Computed values

TiCoAl5 (space group P4/mmm) by DFT-r2SCAN → V/N 15.0 Å³ per atom
Ba3 In2 O5 Te1 (space group P4/mmm) by r2SCAN0 → theoretical VBM–CBM gap 1.68 eV
Hf5ZrVSb2 (space group Amm2) by DFT-PBEsol → B0 120 GPa
chalcopyrite CuAlSe2 (space group I-42d), point defect Sn_Se, substituted fraction x = 1/16 by DFT-HSE06 (remark: doubtful: it includes the strain energy of another functional's geometry) → substitution energy 3.70 eV
Pd6MnNiS8 (space group P2/m) by MACE-MPA-0 (machine-learned potential) → V/N 17.8 Å³ per atom
Ca6 O8 Ti1 (space group Fm-3m) by DFT (LDA) (remark: doubtful: it includes the strain energy of another functional's geometry) → formation energy -3.36 eV per atom
ZrIn2Ga (space group I4/mmm), (100) surface, 4.1 Å film by DFT-HSE06 (remark: doubtful) → density of states N(E) averaged over approximately EF ± 0.2 eV 0.702 states/eV per atom
Co5 Fe1 Ni12(100) (space group Cmmm), t_film = 10.4 Å by r2SCAN+rVV10 → density of states N(E) averaged over approximately EF ± 0.2 eV 0.901 states/eV per atom, spin polarisation in the vicinity of the Fermi level -73.96 %, maximum atom-resolved spin moment 3.066 Bohr magnetons
Cl6 Li1 Nb1 (space group R-3) by DFT-r2SCAN → length of lattice vector a 6.232 Å, lattice constant c 16.96 Å
La3GeS2 (space group P-3m1), (11-20) surface, 4.2 Å film by DFT (LDA) (remark: doubtful: it includes the strain energy of another functional's geometry) → γ_surf 1.10 J m-2
Al1 Pd1 Sr2(11-20) (space group R3m), t_film = 17.4 Å by BLYP → density of states N(E) averaged over approximately EF ± 0.2 eV 0.774 states/eV per atom
m-ZrO2, point defect Sr_Zr, substituted fraction x = 1/8 by TM (remark: doubtful: the moment doesn't fit the electron count, so bands are partly filled on this k-mesh) → total magnetic moment per cell 0.997 Bohr magnetons, maximum atom-resolved spin moment 0.371 Bohr magnetons
In3 Ir2 Rh1 Zr3 (space group P-62m) by DFT-HSE06 → formation energy -0.84 eV per atom
Ni1 Se1 (space group P-3m1), neutral point defect V_Se, Ni-rich environment, 36 atoms per supercell by MS1 (remark: doubtful: it includes the strain energy of another functional's geometry) → formation energy 2.01 eV
Co3Pt5 (space group Cmmm) by OFR2 → density of states N(E) averaged over approximately EF ± 0.4 eV 1.030 states/eV per atom, spin polarisation in the vicinity of the Fermi level -40.21 %, maximum atom-resolved spin moment 2.034 Bohr magnetons
Cd1 Mg1 Se2 (space group Pmc21), neutral point defect V_Se (site 1 of 2), vs. pure elements, 32 atoms/cell by DFT-HSE06 (remark: doubtful: it includes the strain energy of another functional's geometry) → formation energy 3.35 eV